La10MgTi7O30 (P3); r2SCAN meta-GGA; bulk modulus: 157 GPa
Sc3ZrN4 (Cmmm); DFT (PBEsol); bulk modulus: 228 GPa
Co5Ni7 (P4/mmm); r2SCAN meta-GGA; bulk modulus: 221 GPa
MgAl2SiN4 (Pmn21); r2SCAN meta-GGA; bulk modulus: 199 GPa